Calculated properties

[HSEsol] LiCuGa2Se2S2 [C2]: electron effective mass = 0.20 m_e
[PET-OMat-S (machine-learned potential)] Ga1 Ir1 Mg1 Zr1 [No. 216]: volume = 17 Å3/atom
[AM05] Al4 As3 Ga1 N2 [No. 160], (0001) plane strained biaxially by +1.5%: calculated band gap = 0.0 eV
[r2SCAN meta-GGA] As3 Co4 S4 Sb1 [No. 1]: ΔE_f = -0.4 eV/atom
[HISS] ordered Cd0.4Zn0.6S0.2Se0.8 [No. 160], (11-20) plane strained biaxially by -4.5%, remaining dimensions unchanged: calculated minimum direct band gap = 2.521 eV, strain energy per atom = 49.99 meV/atom, mean biaxial stress (tension positive) = -7.993 GPa
[rev-vdW-DF2] Pt2 S4 Se2 Zr1 [No. 8]: Voigt–Reuss–Hill shear modulus = 19.25 GPa, Young's modulus (Voigt–Reuss–Hill average) = 49.91 GPa, Poisson's ratio (Voigt–Reuss–Hill average) = 0.296
[rVV10] In1 Lu1 Se2 [No. 160]: electron effective mass = 0.41 m_e
[r2SCAN meta-GGA] ordered In0.25Ga0.75P0.25Sb0.75 [No. 156] (remark: without LO-TO splitting): highest Γ-point phonon frequency = 318 cm^-1
[DFT (PBEsol)] F6 H1 Hf1 Na1 [No. 1]: calculated minimum direct band gap = 7.264 eV
[r2SCAN meta-GGA] Ba2AgO3 [Immm]: volume = 18 Å3/atom
[r2SCAN meta-GGA] Ba1 Ca2 O3 [No. 71] (remark: doubtful): direction-averaged hole mass m_h (harmonic mean) = 0.868 m_e
[MACE-MPA-0 (machine-learned potential)] Au1 La2 Li1 O2 Te2 [No. 115]: ΔE_f = -2.2 eV/atom
[r2SCAN meta-GGA] Al2 Sc1 Si1 [No. 139]: ab-plane ρ × λ = 13.94 10⁻¹⁶ Ω m², c-axis resistivity scaling figure of merit (ρ_0λ) = 13.64 10⁻¹⁶ Ω m²
[HSE06 hybrid DFT] In2 N5 Sc2 Y1 [No. 12]: calculated band gap = 2.5 eV
[SCAN+rVV10] Ga1 Ir2 Mg1 [No. 123], (100) plane strained biaxially by +1.5%, remaining dimensions unchanged: DOS within ~0.2 eV of E_F = 0.277 states/eV per atom, average electron speed at the Fermi level = 8.881 10⁵ m/s, strain energy per atom = 9.560 meV/atom, mean biaxial stress (tension positive) = 7.293 GPa
[HSE06+D3] Cl2 Ga1 I1 [No. 12], P = 3 GPa: longest I–neighbour distance in the first coordination sphere = 2.450 angstrom, dilatation ΔV/V = -23.42 %
[r2SCAN+D3(BJ)] LaAl2Si2 [P-3m1]: volume = 21 Å3/atom
[vdW-DF-cx] ordered Ru3ZnSi1.5Ge0.5 [No. 107] (remark: doubtful: it includes the strain energy of another functional's geometry): alloy formation enthalpy from the P4/mmm parent compounds Ru3ZnSi2 and Ru3ZnGe2 = 9.563 meV/atom
[DFT (PBEsol)] Cu1 Nb2 Sb3 [No. 115], uniaxial strain ∥ [001]: -1.5% (remark: without LO-TO splitting): highest Γ-point phonon frequency = 238 cm^-1
[r2SCAN meta-GGA] P2 Ru2 Y1 [No. 139]: ΔE_f = -1.1 eV/atom
[HSE06 hybrid DFT] ordered In0.75Ga0.25As0.75Sb0.25 [No. 160]: calculated band gap = 0.3 eV
[AM05] O4 Ta1 V1 [No. 22] (remark: not the ground state): magnetic moment = 0.0 μB/atom
[r2SCAN+SOC] Al3 Co1 Pt2 [No. 123], uniaxial strain ∥ [110]: +0.75%: DOS within ~0.2 eV of E_F = 0.484 states/eV per atom, strain energy per atom = 0.418 meV/atom, uniaxial stress σ (positive in tension) = 1.355 GPa
[HSE06 hybrid DFT] La1 Mg2 O6 Ta1 [No. 148]: calculated band gap = 5.9 eV